DFT results

ZrRuCuAl in F-43m / MACE-MPA-0 (machine-learned potential) (remark: without LO-TO splitting) / ω_max(Γ) 254 1/cm
InAl3N2P2 in P3m1 / PET-MAD-S 1.6 (machine-learned potential) (remark: without LO-TO splitting) / ω_max(Γ) 708 1/cm
CuCoP2O7 in C2 / SevenNet-0 (machine-learned potential) (remark: without LO-TO splitting) / ω_max(Γ) 1012 1/cm
Mn2PtCu8 in C2/m / PET-OMat-S (machine-learned potential) (remark: not the ground state; without LO-TO splitting) / ω_max(Γ) 244 1/cm
Nb4Co3Ni3Cu2 in Pm / PET-OMat-S (machine-learned potential) (remark: without LO-TO splitting) / ω_max(Γ) 363 1/cm
Fe2Ni9Si in P4/mmm / MACE-MPA-0 (machine-learned potential) (remark: without LO-TO splitting) / ω_max(Γ) 277 1/cm
Ba4SbO6 in R-3c / MACE-MPA-0 (machine-learned potential) (remark: without LO-TO splitting) / ω_max(Γ) 374 1/cm
cubic Laves phase ZrCo2 / DFT-LDA (remark: without LO-TO splitting) / ω_max(Γ) 326 1/cm
C3H9ISn in P21/m, P = 1.5 GPa / HSE06+D3(BJ) (remark: without LO-TO splitting) / ω_max(Γ) 3212 1/cm
AgIrS2 in P-3m1 / GGA-PBEsol (remark: without LO-TO splitting) / ω_max(Γ) 322 1/cm
LuGa2 in P6/mmm / PET-MAD-S 1.6 (machine-learned potential) (remark: doubtful: it relaxed to a cell whose proportions differ from the given one's by over 8%; without LO-TO splitting) / ω_max(Γ) 260 1/cm
Li3GaN2 in Ia-3, biaxially strained by -3% in the (110) plane, cell otherwise fixed / r²SCAN (remark: without LO-TO splitting) / ω_max(Γ) 812 1/cm
C10H10Cl4N2Pt in C2/m, P = 3 GPa / r2SCAN+D3(BJ) (remark: without LO-TO splitting) / ω_max(Γ) 3266 1/cm
Hg2Mg5S7 in I-4m2 / SevenNet-0 (machine-learned potential) (remark: without LO-TO splitting) / ω_max(Γ) 347 1/cm
Ga4BAs3Sb2 in Cm / GGA-PBEsol (remark: without LO-TO splitting) / ω_max(Γ) 583 1/cm
Rb2SbSeCl5 in I4mm / PET-MAD-S 1.6 (machine-learned potential) (remark: without LO-TO splitting) / ω_max(Γ) 290 1/cm
CrP2 in P-6m2 / DFT-LDA (remark: without LO-TO splitting) / ω_max(Γ) 546 1/cm
Ga5Te6 in C2/m / MACE-MPA-0 (machine-learned potential) (remark: without LO-TO splitting) / ω_max(Γ) 158 1/cm
In7PAs6 in R3m / GFN1-xTB (tight binding) (remark: without LO-TO splitting) / ω_max(Γ) 338 1/cm
ScZrBi in P4/nmm / vdW-DF3-opt2 (remark: without LO-TO splitting) / ω_max(Γ) 231 1/cm
Ag4PbBi in F-43m / SevenNet-l3i5 (machine-learned potential) (remark: without LO-TO splitting) / ω_max(Γ) 184 1/cm
PtAgIr6 in P4/mmm / SevenNet-0 (machine-learned potential) (remark: without LO-TO splitting) / ω_max(Γ) 158 1/cm
BaAl4 in I4/mmm, under biaxial strain of +1.5% in the (001) plane / GGA-PBEsol (remark: without LO-TO splitting) / ω_max(Γ) 337 1/cm
Cs2Li2ZrSe4 in C222 / SevenNet-0+D3(BJ) (machine-learned potential) (remark: without LO-TO splitting) / ω_max(Γ) 393 1/cm
Y2NiGe3 in P6/mmm / PET-OMat-S (machine-learned potential) (remark: without LO-TO splitting) / ω_max(Γ) 300 1/cm
NiCuIn2 in P-6m2 / PET-OMat-S (machine-learned potential) (remark: without LO-TO splitting) / ω_max(Γ) 209 1/cm
Lu3O in P63/mcm / SevenNet-0 (machine-learned potential) (remark: without LO-TO splitting) / ω_max(Γ) 478 1/cm
ordered Tl2Cd0.5Hg0.5Te2 in P2/m / r²SCAN (remark: doubtful: it relaxed to a cell whose proportions differ from the given one's by over 8%; without LO-TO splitting) / ω_max(Γ) 225 1/cm
PdCuSn in P4/nmm / MACE-MPA-0 (machine-learned potential) (remark: without LO-TO splitting) / ω_max(Γ) 172 1/cm
Mn2Au5Si in Pbam / PET-OMat-S (machine-learned potential) (remark: without LO-TO splitting) / ω_max(Γ) 244 1/cm
Ru6AlSi in P4/mmm / GGA-PBEsol (remark: without LO-TO splitting) / ω_max(Γ) 302 1/cm
AuAlSe2 in I-42d / MACE-MPA-0 (machine-learned potential) (remark: without LO-TO splitting) / ω_max(Γ) 322 1/cm